Calculated properties

oxidation of the silicon model compound SiH(SiH<sub>3</sub>)<sub>2</sub>–H at the Si–H bond with HO<sub>2</sub>⁻ in water, 4 further explicit waters, etchant at 1 mol/L, multistep oxidation / DLPNO-CCSD(T)/CBS//B3LYP-D4 plus ωB97M-V/SMD solvation (remark: this method missed its lab check) / Gibbs energy barrier at 25 °C (largest rise from the reactants or any minimum reached first): 71.1 kJ/mol / log10 of the Eyring rate per bond in s⁻¹ (25 °C, 1 mol/L of etchant): 0.3
reactant complex of the gas-phase abstraction Ir(EtCp)(CO)2 + O → Ir(cyclo[C(CH2CH2)CHCHCHCH])(CO)2 + OH, triplet / ωB97M-V//ωB97X-D3(BJ) (remark: not checked against measurements) / enthalpy at 298 K relative to the separated reactants: -54.5 kJ/mol
4H-SiC, Ga on the Si site complexed with Ti on the Si site, 4H polytype, charge 0, spin 1/2, on the hexagonal site of Si and the quasi-cubic site of Si, about Cs symmetry, nucleus: C with 3 Si at 1.85 to 1.88 Å and 1 Ga at 2.02 Å, with the most spin, mean of 2 alike / DD-PBE0 on HSE06 geometries (remark: probably depends on the cell's size) / isotropic ¹³C hyperfine coupling a: 11.2 MHz / axial ¹³C hyperfine coupling b (A∥ = a + 2b): 15.4 MHz / net spin on the atom (in its Voronoi cell): 0.151 electrons
amorphous Ga-Zn-O with Ga:Zn = 1:2, Zn atom (bonded to 4 O at 1.92 to 2.12 Å), defect-free, quenched sample 6 / r2SCAN (remark: such values missed their lab check; a learned potential made the glass) / quadrupole coupling C_Q of ⁶⁷Zn: 27.2 MHz / field-gradient asymmetry η: 0.41